First-principles data

## ordered MgS0.25Se0.75 (Amm2), biaxially strained by +3.6% in the (001) plane
PBEsol results
hole effective mass (harmonic mean over directions): 0.546 m_e
elastic strain energy: 7.362 meV per atom
mean in-plane stress σ_∥ (positive = tensile): 1.233 GPa